Calculated properties

Task: estimate the HSE result for an O vacancy with extra NH, near the a-Al₂O₃/a-SiO₂ interface (depth in a-Al₂O₃ = 0.6 Å, relative to interface 1) (remark: one site in one model).
Answer: net spin moment (charge state 0) 0.00 μB

Q: What does HSE give for interstitial O near the interface of Hf₀.₅Zr₀.₅O₂/SiO₂ on Si(001) (0.7 Å into the amorphous SiO2 from interface 2, the first interface of SiO2 with Hf0.5Zr0.5O2, bonded to 1 Hf + 2 Zr at charge 0, bonded to 1 Hf + 2 Si at charge -2) (remark: one site in one model; its depth differs with its charge)?
A: The net spin moment (charge state -1) is 1 μB, the length of the O atom's shortest bond, to Si (charge state -1) is 1.799 Å, the intrinsic atomic orbital (IAO) charge of the O atom (charge state -1) is -0.55 e and the largest Hirshfeld spin of one atom, on O (charge state -1) is 0.65 μB.